First-principles data

Compound & Space group & Case & Theory & V/N [Å3/atom] \\
\hline
HgClI & P-4m2 & - & PBE+D3(BJ) & 33.9 \\
TaNbC2 & R-3m & +0.75% biaxial strain in the (0001) plane & PET-MAD-S 1.6 (machine-learned potential) & 11.3 \\
NiCu$_{2}$ & Fm-3m & - & vdW-DF-C09 & 13.1 \\
PtNiSi & P6$_{3}$/mmc & pressurized to 5 GPa & PBE & 12.6 \\